Simulation summary

CsIF₂ (space group P6₃/mmc) was studied in BLYP, where its mean electron effective mass equals 0.99 m_e.

AlInNa₂Te₄ (space group I-4) was studied in LDA+SOC, where its mean electron effective mass equals 0.18 m_e.

Within DFT (r2SCAN), Al₄CaBaSe₄Te₄ (space group C222) is found to have a mean electron effective mass of 0.45 m_e.

Within DFT (PBEsol), ZnMg₅Se₃Te₃ (space group P3m1) ((11-20) plane strained biaxially by -1.5%) is found to have a mean electron effective mass of 0.17 m_e.

Within rVV10, C₂₀H₁₇ClN₂O₄ (space group P1) (under 3 GPa) (remark: doubtful) is found to have a mean electron effective mass of 5.15 m_e.

Experimentally, unstrained SiC (α, wurtzite, P63mc) has an electron mass of 0.6 m_e. 36H-SiC (space group P3m1) (+2.25% shear strain between [0001] and [11-20]) was studied in DFT (PBEsol), where its mean electron effective mass equals 0.51 m_e.

Zn₃SeTe₂ (space group C222) ((001) plane strained biaxially by +0.75%) was studied in DFT (PBEsol) (remark: doubtful: the gap is so narrow that the bands may be inverted), where its mean electron effective mass equals 0.04 m_e.

Within LAK, ScMgNO (space group Pbcm) (under 6 GPa) is found to have a mean electron effective mass of 0.68 m_e.

NiYSb (space group F-43m) was studied in DFT (PBEsol), where its mean electron effective mass equals 0.76 m_e.

Within optB88-vdW, AsGaCl₆ (space group R-3) is found to have a mean electron effective mass of 0.93 m_e.

GaAlS₃ (space group R3m) was studied in vdW-DF2, where its mean electron effective mass equals 0.30 m_e.

ZnHg₂Pb₂Se₅ (space group I-4m2) (constrained to the Cd₂Hg₂ZnSe₅ lattice) was studied in DFT (r2SCAN) (remark: doubtful), where its mean electron effective mass equals 0.42 m_e.

Within rev-vdW-DF2, Pb2BiNbO6 (space group R3) is found to have a mean electron effective mass of 0.90 m_e.

Within OFR2, HgLi₂SiS₃Se (space group Cc) is found to have a mean electron effective mass of 0.20 m_e.

Within r²SCAN+rVV10, PtPdSe₂O₆ (space group P-1) ([001] axis strained uniaxially by -3%) is found to have a mean electron effective mass of 1.54 m_e.

cubic boron arsenide was studied in DFT-LDA, where its mean electron effective mass equals 0.29 m_e.

Within MS-B86bl, Ca2SiS4 (space group P21/m) (on the lattice of Sr2SiS4) is found to have a mean electron effective mass of 0.93 m_e.

wolframite-type MgWO4 (space group P2/c) (-1.5% uniaxial strain along [010]) was studied in DFT (r2SCAN), where its mean electron effective mass equals 2.64 m_e.

SrPbAsSbO₆ (space group F-43m) was studied in WC, where its mean electron effective mass equals 0.25 m_e.

Within r²SCAN+rVV10, Pb3Cd2S5 (space group I4/mmm) (+1.5% biaxial strain in the (100) plane, other dimensions held) is found to have a mean electron effective mass of 0.27 m_e.

Within GLLB-SC, CsPbCO₃H (space group P-6m2) (remark: doubtful) is found to have a mean electron effective mass of 0.27 m_e.

In experiments on WO3 (P21/c), the electron mass is 0.9 m_e (298 K, approximate value). h-tungsten trioxide (space group P6/mmm) was studied in DFT-LDA, where its mean electron effective mass equals 0.22 m_e.

SnSc₂TeSe₄ (space group P1) was studied in DFT (PBEsol) (remark: doubtful), where its mean electron effective mass equals 0.75 m_e.

Within DFT (PBEsol), Rb₂SeCl₆ (space group Fm-3m) is found to have a mean electron effective mass of 0.53 m_e.